Calculated properties

Compound  Symmetry  Case  Method  Result
AgAlO2  P63/mmc  +2% biaxial strain in the (0001) plane, other dimensions held  GGA-PBEsol  E_strain 9.481 meV/atom; avg. in-plane stress (+ = tension) 7.015 GPa
Ba10CaLa  No. 139  +2% (100) biaxial strain  MACE-MPA-0 (machine-learned potential)  E_strain 3.413 meV/atom; avg. in-plane stress (+ = tension) 0.464 GPa
MgCd3S3Se  P3m1  -2.4% biaxial strain in the (0001) plane  PET-MAD-S 1.6 (machine-learned potential)  E_strain 8.298 meV/atom; avg. in-plane stress (+ = tension) -2.187 GPa
MnFe2  Cmcm  -2.4% biaxial strain in the (100) plane  MEAM (force field)  E_strain 7.685 meV/atom; avg. in-plane stress (+ = tension) -4.160 GPa
HP-Bi2O3  P31c  +1.6% biaxial strain in the (0001) plane, other dimensions held  GGA-PBEsol  E_strain 2.912 meV/atom; avg. in-plane stress (+ = tension) 1.778 GPa
LaPtSbO6  P312  -1.6% biaxial strain in the (0001) plane  GGA-PBEsol  E_strain 5.460 meV/atom; avg. in-plane stress (+ = tension) -3.964 GPa
wurtzite CdS  No. 186  [0001] axis strained by +2%, remaining dimensions unchanged  SCAN  E_strain 2.850 meV/atom; axial stress under uniaxial loading (tensile positive) 1.903 GPa
K2Ca2BiAs  P4mm  +1.5% biaxial strain in the (001) plane, other dimensions held  DFT-LDA  E_strain 2.260 meV/atom; avg. in-plane stress (+ = tension) 0.677 GPa